1. 4H-SiC (P63mc), S on C's site next to a vacancy of C, in its lowest form at each charge: DFT-HSE06 (remark: a charge isn't stable at this strain; not checked against measurements) formation energy at +2% (001) biaxial strain relative to the unstrained crystal, charge state +1, Fermi level at the valence band maximum -48 meV